Simulation summary

RPBE gives a single Co adatom on Cu(111) with In in a quarter of its top layer (remark: not checked against measurements; the added element's arrangement is assumed) an activation energy for adatom hopping along the easiest direction of 0.491 eV and an activation barrier for atomic exchange between the adatom and the surface layer of 0.680 eV.